{"compound": "TaPd12Sn3", "space_group": "P4/mmm", "system": "Al substituting for Sn (site 2 of 2), 1 in 6", "method": "DFT-PBEsol", "density of states within about 0.4 eV of the Fermi level [states/eV per atom]": 0.236}